We ran r²SCAN+rVV10 on NaYTeSe in R3m and found that its mean electron effective mass is 0.50 electron masses. We ran r2SCAN on NaSr3BiO6 in R-3c and found that its mean electron effective mass is 0.52 electron masses. When orthorhombic NpMgBa₂S₅ in Cmc2₁ is calculated with r²SCAN+rVV10, the mean electron effective mass is 9.60 electron masses. We ran r2SCAN on La6Al2SiS14 in P3 and found that its mean electron effective mass is 1.10 electron masses. We ran r2SCAN on Sc4N2Se3 in C2/m and found that its mean electron effective mass is 1.00 electron masses. We ran r²SCAN+rVV10 on Hg3ZnS4 in P-43m and found that its mean electron effective mass is 0.07 electron masses. We ran r2SCAN on rhombohedral TiGa₂MgO₆ in R3 and found that its mean electron effective mass is 4.50 electron masses. We ran r²SCAN+rVV10 on r-boron monosulfide in R3̄m and found that its mean electron effective mass is 0.45 electron masses. When monoclinic In₃K₂RbBr₆ in C2/m is calculated with r²SCAN+rVV10, the mean electron effective mass is 0.46 electron masses. We ran r2SCAN on Mg3P2 in P-3m1 and found that its mean electron effective mass is 0.35 electron masses. When monoclinic IOCl in P2₁/c is calculated with r²SCAN+rVV10, the mean electron effective mass is 1.00 electron masses. We ran r²SCAN+rVV10 on monoclinic SnK₂Cl₄F₂ in C2/m and found that its mean electron effective mass is 0.73 electron masses. When rhombohedral NbLaBa₂O₆ in R3̄ is calculated with r2SCAN, the mean electron effective mass is 0.91 electron masses. When tetragonal Ir₄Ge₅ in P4̄c2 is calculated with r2SCAN, the mean electron effective mass is 0.60 electron masses. We ran r²SCAN+rVV10 on rhombohedral DyH₂Br in R3̄m and found that its mean electron effective mass is 0.80 electron masses. We ran r²SCAN+rVV10 on monoclinic TiPrCsSe₄ in P2₁/m and found that its mean electron effective mass is 2.10 electron masses. When spinel Sc₂CdSe₄ is calculated with r²SCAN+rVV10, the mean electron effective mass is 0.26 electron masses. When C7H16AgB11N4 in P-1 is calculated with r²SCAN+rVV10, the mean electron effective mass is 8.10 electron masses. We ran r²SCAN+rVV10 on orthorhombic TlNa₃As₂ in Ibam and found that its mean electron effective mass is 0.23 electron masses. When perovskite thulium cobaltite is calculated with r²SCAN+U, the mean electron effective mass is 1.50 electron masses. We ran r2SCAN on orthorhombic MgSr₂S₃ in Pnma and found that its mean electron effective mass is 0.50 electron masses. We ran r²SCAN+rVV10 on monoclinic PaSc₂Cs₂S₆ in C2/m and found that its mean electron effective mass is 1.30 electron masses. When monoclinic FeRbSeS in C2/m is calculated with r²SCAN+rVV10, the mean electron effective mass is 7.60 electron masses. We ran r²SCAN+rVV10 on orthorhombic AuYSrTe₃ in Cmcm and found that its mean electron effective mass is 0.76 electron masses. When orthorhombic TcSr₂O₃N in Cmcm is calculated with r2SCAN, the mean electron effective mass is 2.40 electron masses. We ran r²SCAN+rVV10 on triclinic C₁₆H₂₈CuN₂O₁₀S₄ in P1̄ and found that its mean electron effective mass is 1.90 electron masses. We ran r²SCAN+U on trigonal OsCoRaO₆ in P312 and found that its mean electron effective mass is 5.10 electron masses. We ran r²SCAN+rVV10 on triclinic C₅H₄BaN₂O₅ in P1̄ and found that its mean electron effective mass is 13.00 electron masses. We ran r²SCAN+rVV10 on RbNaB2Br8 in R-3 and found that its mean electron effective mass is 1.80 electron masses. When rhombohedral MgTeO₃·6H₂O in R3 is calculated with r²SCAN+rVV10, the mean electron effective mass is 2.10 electron masses. When orthorhombic NiSrF₅ in P2₁2₁2₁ is calculated with r²SCAN+U, the mean electron effective mass is 17.00 electron masses. When Ca4Ti4O11 in P1 is calculated with r²SCAN+U, the mean electron effective mass is 1.00 electron masses.